Computed values

formula & symmetry & case & theory & remark & result \\
\hline
o-hafnium oxide & No. 29 & hydrogen interstitial, charge 0, spin 1/2, about C1 symmetry, nucleus: Hf with 7 O at 2.04 to 2.32 Å and 1 H at 2.30 Å, 2.3 Å from the atom with the most spin & PBEsol on HSE06 geometries & this charge is never the stable one; the electron may be partly the host's own & net unpaired spin inside the atomic Voronoi polyhedron 0.084 electrons \\
NiSi & Pnma & free-standing 0.84 nm thick (001) film, 12 atomic layers, both faces Si-terminated and cut 0.59 Å above the next Ni layer, with 5.9 O atoms/nm² adsorbed in an ordered layer on the top face, 300 K, current along [010], by projection on atomic spheres & r2SCAN & - & fraction of the ballistic conductance carried by layer 6 from the top (Ni) 13.7 %; fraction of the ballistic conductance carried by layer 7 from the top (Ni) 12.7 %; fraction of the ballistic conductance carried by layer 8 from the top (Si) 3.6 %; fraction of the ballistic conductance carried by layer 9 from the top (Si) 3.2 %; fraction of the ballistic conductance carried by layer 10 from the top (Ni) 14.0 %; fraction of the ballistic conductance carried by layer 11 from the top (Ni) 16.7 % \\
AlPdLu & No. 189 & r2SCAN-relaxed structure & r2SCAN+SOC + Boltzmann transport with a constant mean free path & the same calculation in r2SCAN missed its lab check; so anisotropic that a polycrystal's value can lie far from the mean & low-field ordinary Hall constant at 295 K for a field applied along the a direction (positive if hole-like) 0.753 ×10⁻¹⁰ m³/C; low-field ordinary RH (295 K, H ∥ c) 0.574 ×10⁻¹⁰ m³/C; ordinary Hall coefficient R0 in the weak-field limit at 295 K, averaged over directions (negative for electron-like carriers) 0.693 ×10⁻¹⁰ m³/C \\
gaseous FeCp(CO)⁺ & - & quintet, cation of: carbonyl(cyclopentadienyl)iron & r2SCAN-D4//ωB97X-D3(BJ) & a ground state's spin is unsure & spin-state splitting E_triplet − E_quintet (no ZPE) -0.03 eV \\
amorphous SiOCN with 11 at.% H (Si40O40N18C10H14 model) & - & one NH3 molecule, most favorable site in one cell, center to nearest glass atom 2.33 Å before insertion, shortest contact after insertion 2.01 Å for N–Si & r2SCAN on r2SCAN+rVV10 geometries & not checked against measurements; the glass is a bond-switching model & solution energy (relative to the free gas, negative if bound) -0.63 eV \\
nickel (Ni) & - & diffusion of nickel-site ruthenium via nickel vacancies, path: the lowest for long-range travel & PBEsol & - & migration energy 1.49 eV \\
4H-silicon carbide & - & nickel-on-silicon substitution, 4H polytype, charge +1, spin 1/2, on the hexagonal site of Si, about Cs symmetry, nucleus: C with 3 Si at 1.90 to 1.91 Å and 1 Ni at 1.93 Å, 1.93 Å from the atom with the most spin & DD-PBE0 on HSE06 geometries & - & A_iso(¹³C) -1.51 MHz; b(¹³C) (where A∥ = a + 2b) -3.87 MHz; net unpaired spin inside the atomic Voronoi polyhedron -0.003 electrons \\
aqueous [Mn(O2)(H2O)4]⁺ & - & distorted octahedral, quintet, ligand bound by 2 O; ligand, in any protonation state: peroxide & B3LYP-D4/C-PCM with no outer waters & spin-contaminated & highest normal-mode frequency (harmonic) 3828 cm-1 \\
amorphous In-Zn mixed oxide with a molar In-to-Zn ratio of 1:1 & - & In atom (bonded to 5 O; to 4 O without the defect; 3.78 Å from the defect) at interstitial H (charge +1; as a hydroxyl; nearest metals In at 2.5 Å, In at 2.7 Å, In at 2.7 Å, Zn at 2.8 Å and Zn at 2.9 Å) & LAK on r2SCAN geometries & such values missed their lab check, which had only other elements; a learned potential made the glass; includes a lasting rearrangement of the glass & C_Q (e²qQ/h) of ¹¹⁵In -378 MHz \\
HfCl4 adsorbed on GaN(0001), with H on three in four of the top Ga atoms & - & adsorbed without dissociation, 0.95/nm² & rev-vdW-DF2//r2SCAN+rVV10 & not checked against measurements; the slab has an unscreened polarization field; a bond of the surface opens & electronic adsorption energy ΔE_ads, exothermic negative -1.80 eV \\
an O vacancy with added N near the interface of amorphous Al2O3 on amorphous InGaZn4O7 & - & 1.9 Å into the amorphous Al2O3 from interface 1 & r2SCAN & one site in one model; a lower structure may be missing; includes a wider rearrangement of the stack; not checked against measurements & passivation reaction energy referenced to N2 molecules, with the Fermi level at mid-gap of amorphous InGaZn4O7 (negative = exothermic) 3.11 eV; passivation reaction energy at the midgap Fermi level of amorphous InGaZn4O7, NH3 consumed and 3/2 H2 formed (negative if exothermic) 4.10 eV \\
amorphous Si36N22C28H54 (SiCN:H, [H] = 39 at.%) & - & reaction Si-C + HCl → Si-Cl + H-C of one molecule with one Si-C bond, via the lowest-energy TS located among the bonds studied & r2SCAN on r2SCAN+rVV10 geometries & barely checked against measurements; the glass is a bond-switching model; probably about 0.2 eV too low, to judge by coupled cluster on molecules; the molecule may have easier ways to react & barrier height from the molecule's lowest-energy configuration adjacent to the bond 0.30 eV \\
amorphous SiO2 film surface with an areal OH density of 4.1/nm² & - & bis(ethylcyclopentadienyl)ruthenium adsorbed on a full inhibitor layer of 1,2,4-triazole (bound by triazole + OH* → C2H2N3* + H2O; 3.4 per nm²), 1.45 nm² supercell & transition-state theory on HSE06-D3(BJ)//r2SCAN+rVV10 & not checked against measurements; one patch of a glass that a learned potential made; the slab has a lower form; with estimated vibrations & Ea(molecular desorption, 250 °C) in the Arrhenius rate law 0.71 eV; base-10 logarithm of the rate constant for desorption of the intact molecule in s⁻¹ at 150 °C 9.7; base-10 logarithm of the rate constant for desorption of the intact molecule in s⁻¹ at 250 °C 11.4; base-10 logarithm of the rate constant for desorption of the intact molecule in s⁻¹ at 350 °C 12.5 \\
Cu(111) surface carrying 4.6 adsorbed hydrogen atoms per nm², with no termination before adsorption & - & reaction H(g) → H(surface), 0.66 nm² surface cell & RPBE//r2SCAN+rVV10 & r2SCAN+rVV10 missed its lab check & integral reaction energy at this coverage, averaged from zero coverage -2.36 eV \\
reaction N2H4* → 2 NH2* on Ru(0001) precovered with 1.3 PhEt per nm² & - & 1.59 nm² cell, PhEt: ethylbenzene & r2SCAN+rVV10//rev-vdW-DF2 & the same calculation in rev-vdW-DF2 missed its lab check on clean surfaces' barriers & Ea from the adsorbed reactant 0.39 eV; transition-state energy relative to the separately adsorbed products 2.19 eV \\
metal-insulator-metal stack (amorphous HfO2, TiN(001) electrodes, O excess of 5.2 atoms/nm²) & - & Hf atom (bonded to 6 O at 2.00 to 2.31 Å and 1 F at 2.08 Å; bonded to the added F; 3.2 Å into the amorphous HfO2 from the electrode's outer plane) at interstitial F (2.5 Å into the amorphous HfO2 from the electrode's outer plane) in a stack & PBEsol ΔSCF on r2SCAN geometries & atoms' shifts narrowly missed their lab check; one small model of the interface; the stack has a lower, rebuilt form; includes a wider rearrangement of the stack; atoms move off their sites; the oxide's binding energies are probably too high & Hf 4f XPS binding energy difference (solid vs. Fermi level minus gas-phase HfF4 vs. vacuum level) -8.92 eV \\